r2SCAN run on triniobium aluminide [Pm-3n], free-standing (110) slab, 0.64 nm thick,, atomic layers: 7, termination: Nb on Al (both faces), unrelaxed first interlayer spacing: 0.92 Å, temperature: 300 K, current direction: [001] (remark: not checked against measurements) finished: ballistic conductance per width (Fermi level shifted by -0.2 eV) = 5.48 G₀/nm, ballistic conductance per width (Fermi level shifted by -0.1 eV) = 4.54 G₀/nm, ballistic conductance per width (Fermi level shifted by +0.1 eV) = 3.79 G₀/nm, ballistic conductance per width (Fermi level shifted by +0.2 eV) = 3.60 G₀/nm
r2SCAN run on amorphous In-Ga-Zn oxide (In:Ga:Zn = 1:1:2), In atom (neighbours O at 2.02, 2.05, 2.12 and 2.15 Å; nearest metal Zn at 3.14 Å; 3.97 Å from the defect) at an O vacancy with one H 2.2 Å away (charge 0; as H on metal; the missing O was bonded to 2 Ga and 1 Zn; the metals nearest to the vacant site are Ga at 1.9 Å, Zn at 2.5 Å, Ga at 2.7 Å, Zn at 3.1 Å and Zn at 3.2 Å) (remark: a learned potential made the glass; this form is never the stable one in HSE06) finished: net s spin on the atom (in its PAW sphere) = 0.002 electrons, net p spin on the atom (in its PAW sphere) = 0.001 electrons, net d spin on the atom (in its PAW sphere) = 0.000 electrons
r2SCAN run on Zn substituting for Al at the Σ3 (112)[1-10] symmetric tilt grain boundary in CsCl-type RhAl, substituting on the most open Al site, one solute atom per 0.87 nm² (remark: not checked against measurements) finished: segregation energy from a substitutional site in bulk RhAl (negative if bound) = 0.20 eV
PBEsol run on alpha-cristobalite SiO2 (101) surface carrying 4.9 × 10¹⁴ single silanols/cm², band of the Hf-O stretch of OH bonded to Hf (mixed with the bend of OH bonded to Hf; the 3rd highest in wavenumber of 3 such; 2 modes per cell) at the reacting site before the step Hf-O-H* + InMe3 → Hf-O-InMe2* + CH4 (earlier: HfCl4 binds at O-H and loses Cl as HCl, then H2O replaces the grafted group's Cl with OH, releasing HCl (three times)), slab model with a cell area of 1.6 nm² finished: mean length of the stretching bonds = 2.028 Å
harmonic transition-state theory on optB88-vdW//rev-vdW-DF2 run on the reaction BH3* → BH2* + H* on Mo(321) precovered with 7.2 Cl per nm², 1.11 nm² cell (remark: the same calculation in rev-vdW-DF2 missed its lab check on clean surfaces' barriers; the layer rearranges into a higher form than its reference, and a lower one may exist) finished: log10 of the backward rate constant in s⁻¹ (300 °C, per site at unit coverages) = 8.9
G0W0@ωB97X-D3(BJ)//ωB97X-D3(BJ) run on gaseous TaCl4I, name: tetrachloroiodotantalum (remark: not checked against measurements) finished: binding energy of occupied level 7 (counted from the highest, with levels of like energy grouped) = 12.9 eV, binding energy of occupied level 8 (counted from the highest, with levels of like energy grouped) = 13.3 eV, binding energy of occupied level 9 (counted from the highest, with levels of like energy grouped) = 13.6 eV, binding energy of occupied level 10 (counted from the highest, with levels of like energy grouped) = 14.0 eV, binding energy of occupied level 11 (counted from the highest, with levels of like energy grouped) = 14.0 eV, binding energy of occupied level 12 (counted from the highest, with levels of like energy grouped) = 14.4 eV
PBE0-D3(BJ)//ωB97X-D3(BJ) run on reactant-complex minimum on the gas-phase potential energy surface for the protolysis YCl3 + (CH3)2NNH2 → Y(CH3N(CH3)NH)Cl2 + HCl, singlet spin state (remark: not checked against measurements) finished: enthalpy at 298 K relative to the separated reactants = -172.7 kJ/mol
ωB97M-V/SMD//B3LYP-D4 run on sixth intermediate in the aqueous cleavage of the Si-N bond of Si(NH2)3-N(SiH3)2 (a cluster model of silicon nitride) by water (helped by H3PO4), 3 further explicit waters, etchant at 1 mol/L, associative path; at this point: adduct finished: Si-N Wiberg bond order (bond to the leaving group) = 0.45, intrinsic atomic orbital charge on the central Si = 1.72 e, intrinsic atomic orbital charge on the leaving N = -1.10 e
r2SCAN-D4/SMD//B3LYP-D4 run on aqueous Ge-O scission with OH⁻ as the etching species (Ge(OGeH3)(OH)2-OGeH3 cluster for GeO2), associative attack at 1 molar etchant, with 3 more water molecules included explicitly (remark: this method missed its lab check; the change with temperature is unreliable) finished: log10 of the Eyring rate per bond in s⁻¹ (80 °C, 1 mol/L of etchant) = 8.0
rev-vdW-DF2 run on a parallel bilayer of MoSi2N4 sliding from AbBcBbA BcCaCcB to AbBcBbA CaAbAaC stacking, at -4% biaxial strain, sites lettered from the bottom, anions in capitals (remark: not checked against measurements) finished: lattice constant (fixed at the lone layer's with this strain) = 2.787 Å, change in the electrostatic potential step (vacuum above minus below) = -170.5 mV, switchable 2D polarization (half the magnitude of the change in the vertical dipole per area) = 0.755 pC/m, peak interlayer shear stress = 382 MPa, 2D elastic constant C11 of one layer = 674.5 N/m, 2D elastic constant C12 of one layer = 230.2 N/m
PBEsol run on Pt at the Σ3 (112)[1-10] symmetric tilt grain boundary in fcc Rh, one solute atom per 0.71 nm² (remark: the same calculation in r2SCAN missed its lab check) finished: segregation energy from a substitutional site in bulk Rh (negative if bound) (most stable site) = -0.11 eV
RPBE on r2SCAN geometries run on gold [Fm-3m], solute Os atoms (remark: the same calculation in r2SCAN missed its lab check on differences between solutes; a moment differs between the k-meshes; this route is in doubt) finished: equilibrium activation energy of diffusion by vacancies, from its most stable site = 1.69 eV
r2SCAN-D4/SMD//B3LYP-D4 run on GeH2(SiH3)–SiH3 + H2O (aqueous Ge–Si cleavage, SiGe cluster model), etchant at 1 mol/L, no additional explicit waters, direct adduct-free path (remark: this method missed its lab check) finished: Gibbs energy of the reactant complex relative to the separated reactants (25 °C) = 10.0 kJ/mol, Gibbs energy of the transition state relative to the separated reactants (Ge-O forms, Ge-Si breaks and H transfer, 25 °C) = 210.3 kJ/mol, Gibbs energy of the product complex relative to the separated reactants (25 °C) = 26.4 kJ/mol
PBEsol on HSE06 geometries run on monoclinic hafnium dioxide, aluminum-lanthanum pair (Al_Hf–La_Hf), charge -1, spin 1/2, about C1 symmetry, nucleus: La with 8 O at 2.23 to 3.26 Å, part of the defect, 2.47 Å from the atom with the most spin (remark: this charge is never the stable one) finished: net spin on the atom (in its Voronoi cell) = 0.017 electrons
r2SCAN+rVV10 run on Ir(111), with a quarter layer of O in fcc hollows (2×2), band of the symmetric C-H stretch of CH3 bonded to Pt (3 modes per cell) at the reacting site after the step Pt(MeCp)Me3 → C9H15Pt* + H* (Pt(MeCp)Me3 dissociates at a C-H bond of the ring's methyl), 1.0 nm² cell (remark: such values missed their lab check in r2SCAN+rVV10; the product may have lower forms) finished: harmonic wavenumber of the band's lowest mode = 2998 cm-1, harmonic wavenumber of the band's highest mode = 3024 cm-1
LAK on r2SCAN geometries run on Te-site-doped CdTe (F-43m) with 2.3×10²⁰ Br atoms per cm³ (1.56% of that sublattice), periodic doping, neutral charge state, lattice vectors held at pristine r2SCAN+rVV10 values, SOC off (remark: not checked against measurements) finished: number of free electrons per dopant = 1
r2SCAN run on a-InGaZnO4 cooled at a rate of 3 × 10¹² K/s, O atom (bonded to 1 In, 1 Ga and 2 Zn; 2.91 Å from the defect) at an O vacancy (charge +2; the missing O was bonded to 2 In and 1 Ga; nearest metals Ga at 2.3 Å, In at 2.5 Å, Zn at 2.6 Å, In at 2.9 Å and Zn at 3.2 Å) (remark: not checked against measurements; a learned potential made the glass; includes a lasting rearrangement of the glass; without the cell's charged background, about 0.2 eV higher per unit of positive charge; with the core hole its sign may differ) finished: initial-state O 1s binding-energy shift (relative to its element's mean in the defect-free film) = 0.17 eV, initial-state O 1s binding-energy shift (relative to the same atom without the defect) = 0.28 eV
rev-vdW-DF2 run on reaction Al(C2H5)2(Cp)* → Al(C2H5)(Cp)* + C2H5* on Al/Cu-terminated θ-CuAl2(101) (remark: this method puts whole depositions too far uphill) finished: reaction energy (each species adsorbed separately) = -0.15 eV
optB88-vdW on rev-vdW-DF2 geometries run on bare tetragonal SrTiO3(001), SrO-ended, ordered monolayer of the alcohol C10H5F17O (R-OH → RO* + H*, R = 1H,1H,2H,2H-perfluorodecyl, H* on a surface anion) (remark: this kind of calculation missed its lab check) finished: packing density with the lowest energy per molecule (out of 1.65, 2.2 and 3.3) = 1.65 molecules/nm²
DLPNO-CCSD(T)/CBS//B3LYP-D4 plus ωB97M-V/SMD solvation run on Si-Si cleavage reaction between F⁻(aq) and the SiH(SiH3)2-SiH3 cluster model of silicon, associative attack at 1 molar etchant, with 4 more water molecules included explicitly (remark: this method missed its lab check) finished: Gibbs energy barrier at 25 °C (largest rise from the reactants or any minimum reached first) = 124.1 kJ/mol, log10 of the Eyring rate per bond in s⁻¹ (25 °C, 1 mol/L of etchant) = -9.0
LAK on r2SCAN geometries run on amorphous In-Ga-Zn oxide (In:Ga:Zn = 5:1:6), In atom (bonded to 5 O and 1 H; to 5 O without the defect; 2.42 Å from the defect) at an O vacancy with one H 2.4 Å away (charge -1; as H on metal; the missing O was bonded to 1 In and 2 Zn; the metals nearest to the vacant site are Zn at 1.5 Å, Zn at 1.6 Å, In at 2.4 Å, Zn at 2.8 Å and Zn at 2.9 Å) (remark: such values missed their lab check, which had only other elements; a learned potential made the glass; it may ionize in a larger cell; metals trap two of the electrons, and in HSE06 such forms are almost never as stable as charge +1) finished: quadrupole coupling C_Q of ¹¹⁵In = -159 MHz
RPBE + harmonic transition-state theory on rescaled rev-vdW-DF2 geometries and vibrations run on outward fluorine transport at the (111)-oriented palladium surface, 1.7 F·nm⁻², most stable 2.15–4.3 Å subsurface site → most stable surface site (remark: not checked against measurements; a host atom moved far off its site; the saddle leads to a state with a displaced host atom) finished: log10 of the rate constant in s⁻¹ (200 °C) = 8.7, log10 of the rate constant in s⁻¹ (300 °C) = 9.3, log10 of the rate constant in s⁻¹ (400 °C) = 9.8
LAK with a full core hole on r2SCAN geometries run on non-crystalline In–Ga–Zn oxide with [In]:[Ga]:[Zn] = 2:3:1, O atom (neighbours Ga at 1.89 Å (which has 5 O), In at 2.12 Å (5 O), In at 2.34 Å (6 O), In at 2.42 Å (4 O); 2.52 Å from the defect) at an O vacancy (charge 0; the missing O was bonded to 2 In, 1 Ga and 1 Zn; nearest metals In at 1.9 Å, Ga at 2.2 Å, Zn at 2.4 Å, In at 2.8 Å and Ga at 3.5 Å), spectrum broadened by 1 eV, photon energies calibrated using the experimental ZnO peak (remark: not checked against measurements; a learned potential made the glass) finished: peak cross-section of the O K-edge absorption (1st of 4 peaks) = 0.97 Mb, peak cross-section of the O K-edge absorption (2nd of 4 peaks) = 0.91 Mb, peak cross-section of the O K-edge absorption (3rd of 4 peaks) = 0.59 Mb, peak cross-section of the O K-edge absorption (4th of 4 peaks) = 0.41 Mb
PBEsol on r2SCAN+rVV10 geometries run on a free-standing (001) film of 6 cation layers cut from antipolar orthorhombic (Pbca) Hf0.5Zr0.5O2, indexed on a 10.0 × 5.2 × 5.1 Å cell, Hf and Zr in alternate planes, bare, doped with 1 Ti for Hf per 53 Å² cell, dopants in the outermost cation layer (remark: the same calculation in r2SCAN+rVV10 missed its lab check) finished: segregation energy from the film's middle (negative if favorable) = -1.011 eV per Ti